Calculated properties

compound; space group; system; functional; remark; result
Ag3Sc(AsO4)2; C2/m, #12; p-type carriers; r2SCAN with spin–orbit coupling; "The undoped crystal's own electrons and holes change the coefficient by 10 μV/K or more up to 10¹⁸ per cm³ at 900 K, and the second set's often at heavier doping and lower temperature too. Those values hang on the gap, and on giving electrons and holes the same relaxation time. r2SCAN usually makes a gap too narrow. HSE06 gives these bands a gap of 2.61 eV; The holes are so heavy that they may hop rather than move in bands, which the calculation assumes"; "highest power factor over relaxation time (300 K) 11 ×10¹⁰ W/(m K² s); highest power factor over relaxation time (600 K) 11 ×10¹⁰ W/(m K² s); highest power factor over relaxation time (900 K) 8.6 ×10¹⁰ W/(m K² s)"
Ba3Hf2O5S2; I4/mmm, #139; -; r²SCAN; -; "vibrational free energy (50 K) 44 meV/atom; vibrational free energy (100 K) 41 meV/atom; vibrational free energy (200 K) 26 meV/atom; vibrational free energy (298 K) 1 meV/atom; vibrational free energy (600 K) -115 meV/atom; vibrational free energy (1000 K) -327 meV/atom"
indium sulfide In7S10; R32, #155; -; r2SCAN and r2SCAN+rVV10; -; "electronic permittivity 5.43; ionic permittivity 5.23; refractive index 2.33; birefringence 0.095; reflectance below the gap 0.159; electronic polarisability 63.6 Å³ per formula unit"
BSF; P2_1/m, #11; -; r2SCAN+rVV10; -; "highest phonon frequency 1304 cm-1; highest longitudinal phonon frequency at gamma 1276 cm-1; mean phonon frequency 445 cm-1; Debye temperature of the mean phonon frequency 854 K; widest phonon gap 412 cm-1; zero point energy 82.8 meV/atom"